Computed values

Crystal & Space group & Theory & Average volume per atom [Å³/atom] \\
\hline
ThCr2Si2-type BaRu2As2 & I4/mmm & PBEsol & 20.7 \\
orthorhombic CsAuS & #63 & vdW-DF3-opt2 & 32.5 \\